First-principles data

| compound | functional | remark | result |
|---|---|---|---|
| Ta$_{2}$C(01$\bar{1}$1)–Os(0001) interface | r2SCAN+rVV10 | - | work of separation W$_{sep}$ 4.78 J/m²; min(W$_{sep}$, 2γ_metal) 4.78 J/m²; wetting angle θ 71.9 degrees; interface spacing 2.22 angstrom |
| Pnnm RuAs2(010) on R-3c Al2O3(11-23), fit 2 | r2SCAN+rVV10 | - | work of separation W$_{sep}$ 0.835 J/m²; shortest nearest-neighbour distance across the interface 1.90 angstrom; interface dipole potential step ΔV 0.569 eV |
| Fm-3m Rb2PtCl6(110) on Pm-3m BaSnO3(110) | r2SCAN+rVV10 | - | work of separation W$_{sep}$ 0.302 J/m²; shortest nearest-neighbour distance across the interface 2.68 angstrom; interface dipole potential step ΔV -0.196 eV |
| P63/mmc Be(0001) on P-6m2 WC(10-10) | r2SCAN+rVV10 | - | work of separation W$_{sep}$ 4.33 J/m²; shortest nearest-neighbour distance across the interface 1.71 angstrom; work function difference (Be minus WC) -0.0962 eV |
| monoclinic SrBi$_{2}$O$_{4}$(100)/hexagonal BN(0001) interface | r2SCAN+rVV10 | - | work of separation W$_{sep}$ 0.309 J/m²; shortest nearest-neighbour distance across the interface 3.41 angstrom; interface dipole potential step ΔV 0.136 eV |
| orthorhombic TiSi(210)/cubic BaTe(100) interface | r2SCAN+rVV10 | this method failed a lab check: work of separation | work of separation W$_{sep}$ 0.981 J/m² |
| tetragonal MgSb$_{2}$O$_{6}$(100)/TiO$_{2}$(100) [P4$_{2}$/mnm] interface | r2SCAN+rVV10 | - | work of separation W$_{sep}$ 2.85 J/m²; shortest nearest-neighbour distance across the interface 1.91 angstrom; interface dipole potential step ΔV 0.825 eV |
| orthorhombic SrBi$_{2}$Ta$_{2}$O$_{9}$(110)/cubic VFeSb(110) interface, lattice match 2 | r2SCAN+rVV10 | - | work of separation W$_{sep}$ 1.68 J/m²; shortest nearest-neighbour distance across the interface 1.84 angstrom; interface dipole potential step ΔV -0.461 eV |
| hexagonal WC(10$\bar{1}$0)/cubic AuZn(100) interface | r2SCAN+rVV10 | - | work of separation W$_{sep}$ 2.86 J/m²; shortest nearest-neighbour distance across the interface 2.02 angstrom; work function difference (WC minus AuZn) 1.42 eV |
| Fm-3m CaF2(110) on P42/mnm NiF2(100) | r2SCAN+rVV10 | - | work of separation W$_{sep}$ 0.661 J/m²; shortest nearest-neighbour distance across the interface 1.88 angstrom; interface dipole potential step ΔV -1.48 eV |
| tetragonal CaO$_{2}$(001)/cubic CdTe(100) interface | r2SCAN+rVV10 | - | work of separation W$_{sep}$ 0.383 J/m²; shortest nearest-neighbour distance across the interface 2.44 angstrom; interface dipole potential step ΔV -0.518 eV |
| orthorhombic CsS(101)/cubic MnSe(100) interface | r2SCAN+rVV10 | - | work of separation W$_{sep}$ 0.438 J/m²; shortest nearest-neighbour distance across the interface 2.77 angstrom; interface dipole potential step ΔV -3.07 eV |